Computed values

r2SCAN+rVV10 gives the etch step (*Si)(*SiH)2SiBr + H2O(g) → (*Si)(*SiH)SiBr(OH) + *SiH2 (H2O breaking the Si-Si chain bond) on hydrogen-terminated silicon (110) with one Si-H bond per top-layer atom (1.25 nm² cell) a change in the cell's outward dipole (at the transition state, from the surface before the step) of -0.04 e Å, a Hirshfeld charge of the reacting O atom (at the transition state) of -0.21 e, a Hirshfeld charge of the reacting H atom (at the transition state) of 0.02 e and a change in the cell's outward dipole (with the products adsorbed, from the surface before the step) of 0.08 e Å.
r2SCAN+rVV10 predicts that the etch step (*NH)2(*O)SiF + HF(g) + NH3(g) → (*NH)2SiF2 + *OH + NH3(g) (HF breaking the Si-O back bond, with NH3 as the proton's relay; NH in place of two of the site's O neighbours) on SiO₂(101) surface in the α-cristobalite phase with a silanol number of 4.9 OH/nm² (single silanols) (1.63 nm² cell) has a change in the cell's outward dipole (after the step, with any gaseous product gone, from the surface before the step) of 0.06 e Å.
r2SCAN+rVV10 gives the etch step (*Ge)SiH3 + H2O(g) → *GeH + SiH3(OH)(g) (H2O breaking the last Si-Ge back bond) on hydrogen-terminated germanium (111) with one Ge-H bond per top-layer atom (1.25 nm² cell) a change in the cell's outward dipole (at the transition state, from the surface before the step) of 0.29 e Å, a Hirshfeld charge of the reacting Ge atom (at the transition state) of -0.07 e, a Hirshfeld charge of the reacting Si atom (at the transition state) of 0.34 e, a Hirshfeld charge of the reacting O atom (at the transition state) of -0.12 e, a Hirshfeld charge of the reacting H atom (at the transition state) of 0.13 e and a change in the cell's outward dipole (after the step, with any gaseous product gone, from the surface before the step) of -0.01 e Å.